* cobalt metal [P63/mmc], (0001) cleavage through a layer of interstitial H, 6.37 H atoms/nm² (1 per 3 primitive surface cells), charge-neutral supercell, cleaved between atomic layers 1.98 Å apart: PBEsol change in the relaxed work of separation per H atom (its segregation energy from the crystal to the new surface, negative if it embrittles) -0.63 eV, relative change in the relaxed work of separation (from the pure crystal's) -12.6 %
* Cu [Fm-3m], cleavage through a sheet of interstitial H in the (111) plane, 9.04 H per nm² or 1 per 2 primitive cells of the plane, neutral cell, cut between atomic planes 2.06 Å apart: PBEsol on rescaled r2SCAN geometries change in the relaxed work of separation per H atom (its segregation energy from the crystal to the new surface, negative if it embrittles) -0.66 eV, relative change in the relaxed work of separation (from the pure crystal's) -29.4 %
* elemental ruthenium [P63/mmc], (0001) cleavage through a layer of interstitial H, 3.95 H atoms/nm² (1 per 4 primitive surface cells), charge-neutral supercell, cleaved between atomic layers 2.13 Å apart: RPBE on rescaled r2SCAN geometries change in the relaxed work of separation per H atom (its segregation energy from the crystal to the new surface, negative if it embrittles) -0.92 eV, relative change in the relaxed work of separation (from the pure crystal's) -11.7 %
* AlN [P63mc], cleavage through a sheet of interstitial H in the (10-10) plane, wurtzite structure, 12.95 H per nm² or 2 per primitive cell of the plane, neutral cell, cut between atomic planes 1.79 Å apart, with Al and N outermost on both sides: HSE06 on r2SCAN geometries (remark: not checked against measurements; may depend on the slab's thickness; the guests' form in the crystal is probably only metastable) change in the relaxed work of separation per H atom (its segregation energy from the crystal to the new surface, negative if it embrittles) -2.23 eV, relative change in the relaxed work of separation (from the pure crystal's) -98.8 %, relaxed work of separation (both faces together) 0.055 J/m²
* indium monophosphide [F-43m], (110) cleavage through a layer of interstitial H, cleavage between two atomic planes spaced 2.09 Å, exposing In and P on each face, electrically neutral cell, H areal density in the plane 4.05 atoms/nm² or 1 per primitive mesh: r2SCAN (remark: not checked against measurements) change in the relaxed work of separation per H atom (its segregation energy from the crystal to the new surface, negative if it embrittles) -1.31 eV, relative change in the relaxed work of separation (from the pure crystal's) -59.0 %, relaxed work of separation (both faces together) 0.589 J/m²
* carborundum [P63mc], (0001) cleavage through a layer of interstitial H, 4H phase, planar H concentration 24.4 at./nm², i.e. 2 per primitive surface unit cell, electrically neutral cell, plane spacing d = 1.89 Å at the cut, Si termination facing C termination: HSE06 on r2SCAN geometries (remark: not checked against measurements; may depend on the slab's thickness; the guests by themselves already part the crystal) change in the relaxed work of separation per H atom (its segregation energy from the crystal to the new surface, negative if it embrittles) -1.83 eV, relative change in the relaxed work of separation (from the pure crystal's) -99.1 %, relaxed work of separation (both faces together) 0.065 J/m²
* Mo [Im-3m], cleavage through a sheet of interstitial H in the (100) plane, 10.07 H per nm² or 1 per primitive cell of the plane, neutral cell, cut between atomic planes 1.58 Å apart: RPBE on rescaled r2SCAN geometries (remark: may be of another magnetic state; may depend on the slab's thickness) change in the relaxed work of separation per H atom (its segregation energy from the crystal to the new surface, negative if it embrittles) -1.16 eV, relative change in the relaxed work of separation (from the pure crystal's) -30.4 %
* elemental silicon [Fd-3m], (111) cleavage through a layer of interstitial H, H areal density 15.61 nm⁻², i.e. 2 per 2D primitive cell, uncharged cell, interlayer spacing 2.36 Å at the cut: HSE06 on r2SCAN geometries (remark: not checked against measurements; the guests by themselves already part the crystal) change in the relaxed work of separation per H atom (its segregation energy from the crystal to the new surface, negative if it embrittles) -1.28 eV, relative change in the relaxed work of separation (from the pure crystal's) -99.7 %, relaxed work of separation (both faces together) 0.008 J/m²